Ni5Cu6Zn in Cmmm by r2SCAN -> electrons per atom (filled shells, Ni 3d) 9.0, band centre from the Fermi level (filled shells, Ni 3d) -1.39 eV, electrons per atom (filled shells, Cu 3d) 9.8, band centre from the Fermi level (filled shells, Cu 3d) -2.90 eV, electrons per atom (filled shells, Zn 3d) 10, band centre from the Fermi level (filled shells, Zn 3d) -7.57 eV